- ZrTi₃Si₈ (Amm2, orthorhombic), neutral Si vacancy (next to 2 Si, 4 Ti and 2 Zr), 36-atom cell, μi = μi(pure element): DFT (r2SCAN) defect formation enthalpy ΔHf 0.91 eV
- MgZnO₂ (Pmn2₁, orthorhombic), neutral Mg vacancy, 32-atom cell, μi = μi(pure element): MACE-MPA-0 (machine-learned potential) defect formation enthalpy ΔHf 6.72 eV